DFT (PBEsol) predicts that MgInS2I in P2/m, no. 10 has a volume of 26.2 Å³ per atom.
SevenNet-0 (machine-learned potential) predicts that Sm2TiAlO6 in R-3, no. 148 has a volume of 11.4 Å³ per atom.